Calculated properties

| Compound | Symmetry | Case | Method | Remark | Result |
|---|---|---|---|---|---|
| monoclinic ZrO2 | - | La dopant on a Zr site adjacent to a N dopant on an O site, charge -1, spin 1/2, on the O site with 4 Zr at a mean 2.21 Å, about C1 symmetry, nucleus: O with 4 Zr at 2.12 to 2.36 Å, 2.6 Å from the atom with the most spin | DFT-HSE06 | this charge is never the stable one | l = 1 component of the spin population in the atom's PAW sphere 0.027 electrons |
| amorphous-phase In2O3 | - | In atom (bonded to 6 O at 2.04 to 2.53 Å), sample 6, generated by quenching, no defect introduced | HSE06 on r2SCAN geometries | such values missed their lab check, which had only other elements; a learned potential made the glass; the sign means little, as η is near 1 | ¹¹⁵In quadrupolar coupling constant C_Q 218 MHz |
| amorphous-phase Ga2O3 | - | O atom (bonded to 3 Ga; 3.61 Å from the defect) at interstitial H (charge +1; as a hydroxyl; nearest metals Ga at 2.4 Å, Ga at 2.7 Å, Ga at 3.1 Å, Ga at 3.3 Å and Ga at 3.3 Å) | LAK on r2SCAN geometries | such values missed their lab check; a learned potential made the glass | ¹⁷O C_Q 5.89 MHz |
| F_O-doped cubic SrTiO3 (Pm-3m) at 1.23% O-site occupancy (6.2×10^20 cm^-3) | - | periodic array of neutral dopants, at the undoped r2SCAN lattice, site symmetry 4/mmm | DFT-r2SCAN | not checked against measurements; forms that distort the whole host were lower | mean F nearest-neighbour bond length 2.082 Å; F off-center displacement 0.00 Å; mean nearest-neighbour distance at the substitution site in the pristine host 1.953 Å |
| Si2H6* → SiH3SiH2* + H* on NbSi2(10-12), Si-terminated, 7.8 CH3 nm⁻² precoverage | - | 1.53 nm² surface supercell | harmonic transition-state theory on r2SCAN+rVV10//rev-vdW-DF2 | the same calculation in rev-vdW-DF2 missed its lab check on clean surfaces' barriers; the surface itself rearranges; the layer rearranges into a higher form than its reference, and a lower one may exist; may include a further rebuilding of the surface; any barrier to entering the layer is left out; only an estimate, as no saddle converged | log10 of the reactive sticking coefficient at 300 °C, neglecting site blocking by the layer -2.8 |
| GaSb | F-43m | substitutional Cd on the Ga site at the Ga-core 90° Shockley partial, Burgers vector 1/6⟨112⟩, line along ⟨110⟩, glide plane (111), core structure: glide set, with the double-period reconstruction, one defect per 17.3 Å of line | HSE06 on r2SCAN geometries | not checked against measurements; an electronic state is unsure | thermodynamically stable defect charge state at the core, midgap Fermi level -1 e; most stable charge state in the bulk with the Fermi level at mid-gap -1 e |
| interstitial O near the interface of SiO2 on the polar faces of 4H-SiC | - | 0.3 Å into the 4H-SiC from interface 1, the Si face, (0001), of 4H-SiC against SiO2, bonded to 1 C + 1 Si at charge 0, bonded to 4 Si at charge -2, Fermi level at the VBM of 4H-SiC, against O2 molecules | DFT-HSE06 | one site in one model; not checked against measurements | formation energy of the 0 charge state -0.71 eV |
| orthorhombic Hf0.5Zr0.5O2(100) slab supported on non-crystalline SiO2 | - | added Cl atom (bonded to 1 Hf at 2.47 Å and 1 Zr at 2.52 Å with an angle of 103°; 0.1 Å into the amorphous SiO2 from the interface) at an O vacancy with added Cl (charge -1; 0.1 Å into the amorphous SiO2 from the interface) in a stack | r2SCAN ΔSCF on HSE06 geometries | atoms' shifts narrowly missed their lab check; one small model of the interface; the alloy is an ordered stand-in; includes a wider rearrangement of the stack; atoms move off their sites | core-level Cl 2p3/2 binding energy (from the valence band maximum of orthorhombic Hf0.5Zr0.5O2, calibrated to one measured line) 195.98 eV |
| W substituting for Al at the coincidence interface of Al-terminated θ-CuAl2(001) with Ti(0001) | - | substituted for Al at a distance of 3.4 Å from the interface, solute areal density 1/(1.08 nm²), lattice-matched with 3:15 surface cells at a relative rotation of 15°, Ti lattice strained 0.1% and -3.6% | DFT-r2SCAN | not checked against measurements; an idealized interface, with no sites tried inside the Ti; the partner has distorted; the host has moments that may be an artifact; the interface was relaxed in a higher electronic state | segregation energy relative to a substitutional site in bulk CuAl2 (negative = favorable segregation) -0.21 eV |
| InN (space group P6_3mc) doped with 8.9×10²⁰ cm⁻³ of C replacing 2.78% of the In atoms | - | periodic array of neutral dopants, at the undoped r2SCAN lattice, lowest competing form, site symmetry 3m | DFT-r2SCAN | not checked against measurements | energy relative to the preferred form with site symmetry m 0.51 eV; mean C nearest-neighbour bond length 1.930 Å; shortest bond length around C 1.419 Å; maximum nearest-neighbor (NN) distance d_max of C 3.465 Å; C off-center displacement 0.61 Å |
| BeTe | F-43m | pure shear stress on the (111) plane in the [11-2] direction | RPBE | - | τ_true(γ = 21%) 4.89 GPa; τ_true(γ = 24.5%) 5.32 GPa; τ_true(γ = 28%) 5.67 GPa; τ_true(γ = 31.5%) 5.95 GPa; τ_true(γ = 35%) 6.18 GPa; τ_true(γ = 38.5%) 6.37 GPa |
| o-HfO2 | Pca21 | Ta dopant on a Hf site adjacent to an Y dopant on a Hf site, charge +1, spin 1/2, about C1 symmetry, nucleus: Ta with 7 O at 1.92 to 2.25 Å, part of the defect, 4.84 Å from the atom with the most spin | PBEsol on HSE06 geometries | transition-metal guests' couplings missed their lab check; the electron may be partly the host's own; the isotropic part lacks core polarization | ¹⁸¹Ta anisotropic hyperfine parameter b (A∥ = a + 2b) 0.23 MHz |
| the reaction iPr-dad* → CH3CH(CH3)NCHCHNC(CH3)CH3* + H* on Ni(111) | - | iPr-dad: 1,4-diisopropyl-1,4-diazabutadiene | rev-vdW-DF2 | not checked against measurements | surface reaction energy ΔE, each adsorbate in its own cell -0.17 eV |
| rutile (TiO2) | - | Cr dopant on a Ti site, charge state +2 | DFT-r2SCAN | - | 2-atom average of the Ti net atomic charge (Bader) at 3.5 Å from the defect center 2.33 e; Q_O (Bader, single atom at r = 3.6 Å from the defect centre) -1.16 e; 2-atom average of the Ti net atomic charge (Bader) at 3.6 Å from the defect center 2.32 e; Q_O (Bader, single atom at r = 4.7 Å from the defect centre) -1.14 e |
| zinc blende GaP | F-43m | Mg dopant on a Ga site adjacent to a missing P atom, ground-state configuration in each charge state | DFT-HSE06 | not checked against measurements | E_f(strained) − E_f(unstrained) for q = -1 at EF = E_VBM, hydrostatic ΔV/V0 = -1.5% -109 meV; E_f(strained) − E_f(unstrained) for q = -1 at EF = E_VBM, hydrostatic ΔV/V0 = +1.5% 87 meV; strain-induced change in formation energy of the defect in charge state -1 with the Fermi level at the valence band maximum, most favourable orientation, (001) biaxial strain of -2% -461 meV; strain-induced change in formation energy of the defect in charge state -1 with the Fermi level at the valence band maximum, most favourable orientation, (001) biaxial strain of +2% -109 meV; strain-induced shift in formation energy for the lowest-energy defect orientation, uniaxial stress along [110], -1% strain, q = -1, EF = E_VBM -166 meV; strain-induced shift in formation energy for the lowest-energy defect orientation, uniaxial stress along [110], +1% strain, q = -1, EF = E_VBM -53 meV |
| Si0.5Ge0.5(100) with OH on each dimer's Si and H on its Ge, alternating sides along the row | - | recoil ejection of Si(OH) from the surface, recoil group: whole Si(OH), direction: outward normal, Si-Ge bonds to surface: 3, depth of group's Si below highest atom: 2.10 Å, cell: 1.22 nm², temperature: 0 K | PBEsol on r2SCAN geometries | not checked against measurements | frozen-fragment dissociation energy for loss of neutral Si(OH) 5.64 eV |